{"compound": "OH-terminated amorphous SiO₂ (4.1 OH nm⁻²)", "system": "(1-ethyl-1,4-cyclohexadiene)(ethylbenzene)ruthenium adsorbed on a full inhibitor layer of bis(dimethylamino)dimethylsilane (bound by SiMe2(NMe2)2 + H* → SiC4H12N* + C2H7N; 2.1 per nm²), less one molecule per cell,, 1.45 nm² cell", "method": "r2SCAN+rVV10", "remark": "one patch of a glass that a learned potential made; the reference layer relaxed to a lower form; the slab has a lower form", "shortest distance from the molecule's H to the surface's Si [Å]": 2.98, "height of the precursor's Ru above the undisturbed layer's top heavy atom [Å]": 0.3, "net Bader charge of the adsorbed molecule [e]": 0.02}